First-principles data

rVV10 predicts that monoclinic AsNS2F6 (space group C2/m, no. 12) (1 GPa) (remark: without LO-TO splitting) has a highest Γ-point phonon frequency of 1474 cm⁻¹.
GGA-PBEsol gives orthorhombic TaNbSb2O10 (space group Amm2, no. 38) a mean atomic volume of 16.9 Å³/atom.
HSE06 hybrid DFT predicts that monoclinic BaSr3Mg2SbAs3 (space group Cm, no. 8) has a heat of formation of -1.16 eV/atom.
r2SCAN meta-GGA gives monoclinic Ba2HgO2Br2 (space group C2/m, no. 12) a mean atomic volume of 26.6 Å³/atom.
OFR2 predicts that cubic AuGeSb (space group P213, no. 198) (using the AuSnSb cell parameters) has an electronic density of states near the Fermi level (within about 0.4 eV) of 0.460 states/eV per atom.
GGA-PBEsol gives tetragonal SrRu2GeAs (space group I4mm, no. 107) (under biaxial strain of +3% in the (001) plane) an electronic density of states near the Fermi level (within about 0.2 eV) of 0.470 states/eV per atom, an E_strained − E_unstrained of 24.03 meV/atom and a mean in-plane stress σ∥ (positive = tensile) of 6.831 GPa.
r2SCAN meta-GGA predicts that monoclinic YSc3Cu4Si4 (space group C2/m, no. 12) has a ρ_calc of 4.930 g/cm^3, an average nearest-neighbor distance of 2.514 Å, an a of 15.59 Å, a b of 4.058 Å, a unit cell dimension c of 7.029 Å and a conventional unit cell angle β of 116.6 deg.
PET-MAD-S 1.6 (machine-learned potential) gives Ba8Ge2AsP (space group I4/mmm) a heat of formation of -0.87 eV/atom.
GGA-PBEsol predicts that CaBePH (space group P3m1) has a frequency of the lowest Γ-point optical mode (negative values denote imaginary frequencies) of 229.3 cm⁻¹, a direction-averaged optical dielectric constant of 9.163 and a zero-frequency electronic refractive index (directional average) of 3.027.
HSE06 hybrid DFT gives monoclinic Ca2MgN2 (space group Cc, no. 9) a calculated band gap Eg of 1.86 eV.
HSE06 hybrid DFT gives MgGeAs2 (space group I-42d) (at 2 GPa) a calculated band gap Eg of 1.71 eV.
PBEsol0 gives In3Al2P2As3 (space group R3m) a calculated band gap Eg of 2.12 eV.
r2SCAN meta-GGA gives cubic Sr2TlTaO6 (space group Fm-3m, no. 225) a heat of formation of -2.60 eV/atom.
r2SCAN meta-GGA predicts that orthorhombic gallium(II) oxide (space group Immm, no. 71) has an a of 3.310 Å, a b of 3.949 Å, a unit cell dimension c of 8.243 Å, a ρ_calc of 5.285 g/cm^3, an average nearest-neighbor distance of 1.954 Å and a shortest distance between gallium and a neighbouring atom of 1.954 Å.
HSE06 hybrid DFT predicts that orthorhombic Sc2NiBi (space group Amm2, no. 38) (remark: without LO-TO splitting) has a highest Γ-point phonon frequency of 227 cm⁻¹.
HSE06 hybrid DFT predicts that orthorhombic CsAuHgTe2 (space group Cmme, no. 67) has a calculated band gap Eg of 1.48 eV.